First-principles data

LAK on r²SCAN geometries gives an O atom (of a hydroxyl; neighbours Ga at 1.91 Å (which has 4 O), In at 2.24 Å (5 O), Zn at 2.33 Å (5 O); H at 0.973 Å; 0.97 Å from the defect) at interstitial H (charge -1; as a hydroxyl; nearest metals Ga at 2.5 Å, Zn at 2.6 Å, Ga at 2.6 Å, In at 2.8 Å and Ga at 3.0 Å) in a-InGaZnO$_4$ obtained at a quenching rate of 270 K ps⁻¹ (remark: such values missed their lab check; a learned potential made the glass; metals trap two of the electrons, and in HSE06 such forms are almost never as stable as charge +1; includes a lasting rearrangement of the glass) a C_Q(¹⁷O) of -6.40 MHz and an electric field gradient asymmetry parameter of 0.27.

rev-vdW-DF2 gives the decomposition of surface-bound CCN to surface-bound C2 and nitrogen adatom on Ir(111) (remark: this method missed its lab check) a forward activation barrier from the adsorbed reactant of 2.42 eV.

HSE06 gives interstitial H near the Si$_4$O$_5$N$_2$/Si(001) interface (5.5 Å into the Si from interface 1, bonded to 2 Si at charge +1, bonded to 1 Si at charge -1, Fermi level at the VBM of Si, against H2 molecules) (remark: one site in one model; not checked against measurements) a ΔH$_f$ (q = +1) of 0.71 eV and a ΔH$_f$ (q = 0) of 1.61 eV.

r²SCAN+rVV10 on r²SCAN geometries predicts that the recoil ejection of SiF from the surface of β-Si3N4(0001) with 6.0 F and 6.0 NH per nm² (center-of-mass impulse on SiF along the outward normal, with its Si atom 1.28 Å below the highest atom and 3 Si-N bonds to the substrate, cell area 1.50 nm², T = 0 K) (remark: not checked against measurements) has a frozen-fragment dissociation energy for loss of neutral SiF of 13.46 eV.

ωB97M(2)//PBE0-D3(BJ) gives the gas-phase reaction Sn(NiPr2)4 → SnH(NiPr2)3 + iPrN=CMe2 (remark: not checked against measurements) an enthalpy change of the reaction at 298 K of 26.7 kJ mol⁻¹.

r²SCAN predicts that a stack of monoclinic HfO2(010) between TiN(001) electrodes with 7.5 more O per nm² (interface ID: 2) (remark: one small model of the interface; the same calculation in HSE06 failed its lab check on electron barriers) has a Φ$_B$,p at the metal/oxide interface of 2.65 eV.

scalar-relativistic ωB97M-V gives a neutral V atom interacting with a neutral Fe atom in vacuum (head-on approach along the lowest potential curve found, at the stated c.m. energy) (remark: not checked against measurements) a r$_{min}$(E = 1 eV) of 1.535 Å, a r$_{min}$(E = 3 eV) of 1.403 Å, a r$_{min}$(E = 10 eV) of 1.248 Å, a r$_{min}$(E = 30 eV) of 1.086 Å, a r$_{min}$(E = 100 eV) of 0.877 Å and a r$_{min}$(E = 300 eV) of 0.688 Å.

ωB97M-V without VV10//ωB97X-D3(BJ) gives gaseous NbO2(OH) (name: hydroxodioxoniobium) (remark: not checked against measurements) a mean electronic polarisability at zero frequency of 6.74 Å3.

RPBE//rev-vdW-DF2 gives splitting of chemisorbed SiCl$_3$CH$_3$ into adsorbed SiCl$_2$CH$_3$ and a chlorine adatom on Si-terminated Mo$_3$Si(110) (remark: not checked against measurements) a reaction energy E$_{rxn}$, non-interacting separate adsorbates of -0.51 eV.

transition-state theory on ωB97M-V//r²SCAN+rVV10 predicts that the reaction O-H* + Ru(EtCp)2 → O-Ru(EtCp)* + EtCpH (Ru(EtCp)2 = bis(ethylcyclopentadienyl)ruthenium) at a full inhibitor layer of butyl(dimethylamino)dimethylsilane (bound by SiMe2(nBu)(NMe2) + H* → SiC6H15* + C2H7N; 2.1 per nm²) on amorphous SiO2 with 4.1 OH per nm² (1.45 nm² cell, gas at 10 Pa) (remark: not checked against measurements; an unconfirmed saddle; one patch of a glass that a learned potential made; the slab has a lower form; with estimated vibrations) has an Arrhenius parameter E$_a$ for the rate constant from the adsorbed state at 250 °C of 2.81 eV, a log10 of the surface reaction rate constant relative to the adsorbed state, k in s⁻¹, T = 250 °C of -16.0, a log10 of the back-reaction rate constant in s⁻¹ at 250 °C of 8.2 and a log10 of the reactive uptake coefficient at 250 °C of -27.0.

PBEsol predicts that the band of the O-H stretch of OH bonded to Ta (3 modes per cell) on amorphous Ta2O5 with 4.7 OH per nm² (1.3 nm² cell) (remark: one small patch, and a learned potential made the glass) has a mean bond length ⟨r⟩ of the stretching bonds of 0.971 Å.

r²SCAN gives an O atom (neighbours Ga at 1.97 Å (which has 5 O), Ga at 1.97 Å (5 O), Ga at 2.03 Å (4 O), Zn at 2.14 Å (5 O); 2.9 Å from the defect) at an O vacancy (charge +1; the missing O was bonded to 2 Ga and 2 Zn; nearest metals Ga at 2.0 Å, Ga at 2.1 Å, Zn at 2.5 Å, Zn at 2.7 Å and Ga at 3.1 Å) in amorphous Ga-Zn-O with Ga:Zn = 5:1 (remark: not checked against measurements; a learned potential made the glass; this form is never the stable one in HSE06) an A$_{iso}$(¹⁷O) of -109 MHz, a smallest-magnitude principal component of the oxygen-17 hyperfine interaction of -98.0 MHz, an intermediate-magnitude principal value of the ¹⁷O hyperfine tensor of -98.0 MHz and a largest-magnitude principal value of the ¹⁷O hyperfine tensor of -131 MHz.